Calculated properties

Within r2SCAN with HSE06 band edges, Na at the Ga position in GaInO4Zn (#160) (remark: a further charge may be stable) is found to have a highest stable charge q of 0.00 e and a q_min (lowest stable charge state) of -2 e.

Within transition-state theory on rev-vdW-DF2//r2SCAN+rVV10, the etch step (*O)2SiF2 + H2O(g) → (*O)SiF2(OH) + *OH (H2O breaking the Si-O back bond) on amorphous SiO2 with a surface OH concentration of 4.1 × 10¹⁴ cm⁻² (initial first coordination shell of one Si: F at 1.58, 1.58 Å and O at 1.59, 1.61 Å, in-plane cell area 1.45 nm²) (remark: r2SCAN+rVV10 missed its lab check on barriers; one patch of a glass that a learned potential made; one site of one small amorphous model; the reference surface relaxed to a lower form; the surface is metastable, as it has a lower form) is found to have a log10 of the rate per vacant site in s⁻¹ for barrier crossing from the gas phase, 1 Torr and 25 °C of -7.3, a log10 of the rate per vacant site in s⁻¹ for barrier crossing from the gas phase, 1 Torr and 250 °C of -3.4, a log10 of the rate per vacant site in s⁻¹ for barrier crossing from the gas phase, 1 Torr and 600 °C of -1.2, a common logarithm of the elementary-step rate constant in s⁻¹ at 25 °C, referenced to the adsorbed state of -0.9, a common logarithm of the elementary-step rate constant in s⁻¹ at 250 °C, referenced to the adsorbed state of 4.9 and a common logarithm of the elementary-step rate constant in s⁻¹ at 600 °C, referenced to the adsorbed state of 8.0.